Computed values

tetragonal Sr2TiNbO6 (I4/m, no. 87) (under uniaxial strain of +1% in the [100] direction) was studied in PBEsol, where its density of states within about 0.2 eV of the Fermi energy equals 0.211 states/eV per atom, its strain-induced change in total energy equals 0.742 meV atom⁻¹ and its applied uniaxial stress (σ > 0 for tension) equals 2.219 GPa.

Within PBEsol, rhombohedral CoCu3 (R-3m, no. 166) ((11-20) in-plane biaxial strain of -1.5%) is found to have a density of states within about 0.2 eV of the Fermi energy of 0.662 states/eV per atom, an average electron speed at the Fermi level of 4.206 10⁵ m/s, a spin polarization P close to the Fermi level of -50.00 %, a maximum site-projected spin moment of 1.537 μB, a strain-induced change in total energy of 4.859 meV atom⁻¹ and a direction-averaged in-plane stress σ_ip (positive for tension) of -4.765 GPa.